Relaxed structures from a DFT study of the reaction Cl* + H* → HCl(g) (recombinative desorption) at two top atoms that face each other across a trough (Ga-Cl and As-H) on otherwise clean GaAs(110)

They can include metastable forms and reference structures, such as a clean host or a free molecule. Learned potentials proposed many of the starting structures, and made any amorphous part.

A slab (As30ClGa30H13), relaxed in r2SCAN+rVV10 with the first 24 atoms held:
74
Lattice="11.9806 0 0 0 11.2954 0 0 0 25" pbc="T T F"
H 0 0.529 6.033
H 3.994 0.529 6.033
H 7.987 0.529 6.033
H 1.997 3.73 6
H 5.99 3.73 6
H 9.984 3.73 6
H 0 6.176 6.033
H 3.994 6.176 6.033
H 7.987 6.176 6.033
H 1.997 9.378 6
H 5.99 9.378 6
H 9.984 9.378 6
As 0 1.412 7.282
As 3.994 1.412 7.282
As 7.987 1.412 7.282
Ga 1.997 2.824 7.282
Ga 5.99 2.824 7.282
Ga 9.984 2.824 7.282
As 0 7.06 7.282
As 3.994 7.06 7.282
As 7.987 7.06 7.282
Ga 1.997 8.472 7.282
Ga 5.99 8.472 7.282
Ga 9.984 8.472 7.282
Ga 0 5.566 9.239
Ga 3.999 5.559 9.222
Ga 7.981 5.569 9.241
Ga 3.993 11.227 9.249
Ga 7.994 11.227 9.246
Ga 11.976 11.226 9.245
As 5.992 4.149 9.298
As 1.998 4.155 9.3
As 9.982 4.163 9.294
As 1.994 9.815 9.287
As 5.993 9.816 9.288
As 9.985 9.806 9.293
As 3.995 6.973 11.228
Ga 1.983 8.372 11.238
Ga 6.004 8.382 11.245
As 3.999 1.311 11.278
As 7.995 1.323 11.265
As 11.972 1.33 11.264
Ga 2 2.733 11.277
Ga 5.998 2.738 11.281
Ga 9.979 2.757 11.275
As 7.989 6.954 11.274
As 11.973 6.953 11.269
Ga 9.979 8.385 11.264
Ga 4.032 5.492 13.186
As 9.971 9.834 13.243
As 1.994 9.853 13.199
As 6.007 9.858 13.217
As 1.994 4.148 13.296
As 6.005 4.095 13.292
As 9.973 4.165 13.298
Ga -0.001 5.575 13.329
Ga 7.953 5.568 13.334
Ga 11.963 11.26 13.324
Ga 7.993 0.013 13.364
Ga 4.002 11.283 13.379
Ga 9.976 8.019 14.817
Ga 1.793 8.107 14.802
Ga 6.215 8.105 14.82
Ga 2.018 2.291 14.872
Ga 9.948 2.312 14.874
As 4.001 7.084 15.117
Ga 5.963 2.584 15.247
As 4 1.117 15.519
As 7.956 1.148 15.515
As 11.97 1.132 15.488
As 8.037 6.765 15.537
As 11.942 6.782 15.52
H 4.015 6.129 16.281
Cl 5.864 4.025 16.936
